First-principles data

| compound | case | functional | remark | A_iso(⁸⁹Y) [MHz] | axial component b of the ⁸⁹Y hyperfine tensor (where A∥ = a + 2b) [MHz] |
|---|---|---|---|---|---|
| bixbyite yttrium(III) oxide | Ca_Y-Ca_Y, charge -1, spin 1/2, on the Y site with 6 O at a mean 2.28 Å and the Y site with 6 O at a mean 2.28 Å, about C1 symmetry, nucleus: Y with 6 O at 2.23 to 2.32 Å, 2.32 Å from the atom with the most spin | r2SCAN on HSE06 geometries | this charge is never the stable one; the isotropic part lacks core polarization | 7.04 | -0.19 |
| α-quartz germanium oxide | Y_Ge, charge 0, spin 1/2, about C1 symmetry, nucleus: Y with 6 O at 2.04 to 3.05 Å, part of the defect, 2.48 Å from the atom with the most spin | DD-PBE0 on HSE06 geometries | a lower, rearranged state exists; the isotropic part lacks core polarization | 4.83 | 0.07 |